At the r²SCAN level, an O atom (bonded to 1 In, 1 Ga and 2 Zn; 3.59 Å from the defect) at an O vacancy (charge 0; the missing O was bonded to 2 In and 1 Ga; nearest metals In at 1.7 Å, In at 2.1 Å, Ga at 2.4 Å, Ga at 3.1 Å and Ga at 3.4 Å) in amorphous InGaZnO₄ cooled from the melt at 270 K/ps (remark: such values missed their lab check; a learned potential made the glass; the structure isn't a minimum in HSE06) shows a quadrupole coupling C_Q of ¹⁷O of 4.32 MHz and a field-gradient asymmetry η of 0.60. According to HSE06 + Boltzmann transport with a constant mean free path, LaIrP in I4₁md (relaxed using the r2SCAN functional) (remark: the same calculation in r2SCAN missed its lab check; a component's sign depends on the scattering that is assumed) has an ordinary weak-field Hall coefficient at 295 K (negative if electron-like) (field along a) of 2.90 ×10⁻¹⁰ m³/C, an ordinary weak-field Hall coefficient at 295 K (negative if electron-like) (field along c) of 0.950 ×10⁻¹⁰ m³/C and an ordinary weak-field Hall coefficient at 295 K (negative if electron-like) (averaged over directions) of 2.25 ×10⁻¹⁰ m³/C.